- NiIr2InB (space group P4/mmm): r²SCAN nickel 3d density of states at the Fermi energy per eV per nickel atom 0.57, iridium 5d density of states at the Fermi energy per eV per iridium atom 0.25, indium 5s density of states at the Fermi energy per eV per indium atom 0.008, indium 5p density of states at the Fermi energy per eV per indium atom 0.072, boron 2p density of states at the Fermi energy per eV per boron atom 0.060